Calculations on Si(001) + 4 O + 1 H (structure 775575) with PBEsol yield an E_rel (start = 0) of -0.09 eV.